At the rev-vdW-DF2 level, TiCl4 on Cl-covered, Si-terminated TiSi2(111) (C54 phase, Cl coverage 10.3 nm⁻²) (supercell area of 1.36 nm²) (remark: this method missed its lab check on clean surfaces; the surface itself rearranges; the layer rearranges into a lower form than its reference; it may split as it lands; may include a further rebuilding of the surface) shows an energy of adsorption (negative = exothermic) of -0.44 eV.
According to r²SCAN+rVV10, the surface obtained from bare a-InGaZnO4 by exchanging 6.0 O per nm² for 2 F apiece (1.16 nm² supercell) (remark: one patch of a glass that a learned potential made) has a highest occupied energy level in the top half of the slab with respect to vacuum of -7.81 eV and an E_CBM − E_vac for the slab's top half of -5.51 eV.
According to r²SCAN+rVV10, the reaction O-[C3H9Si]* + Mo(NMe2)4 → O-Mo(NMe2)3* + [C3H9Si]NMe2 (Mo(NMe2)4 = tetrakis(dimethylamido)molybdenum) at a full inhibitor layer of (dimethylamino)trimethylsilane (bound by SiMe3(NMe2) + H* → SiC3H9* + C2H7N; 2.7 per nm²), less one molecule per cell, on amorphous Al2O3 with 7.2 OH/nm² (surface cell area 1.11 nm²) (remark: not checked against measurements; one patch of a glass that a learned potential made; the slab has a lower form) has an E(adsorbed products) − E(separated reactants) of -0.10 eV.
At the r²SCAN level, an O atom (bonded to 2 Ga and 1 Zn; 2.85 Å from the defect) at interstitial H (charge -1; as a hydroxyl; nearest metals Zn at 2.5 Å, Zn at 2.5 Å, Zn at 2.6 Å, Ga at 2.7 Å and In at 2.8 Å) in amorphous In-Ga-Zn oxide (In:Ga:Zn = 1:1:2) (remark: such values missed their lab check; a learned potential made the glass; metals trap two of the electrons, and in HSE06 such forms are almost never as stable as charge +1; includes a lasting rearrangement of the glass) shows a ¹⁷O quadrupole coupling constant (C_Q) of 5.90 MHz and an electric field gradient asymmetry parameter of 0.52.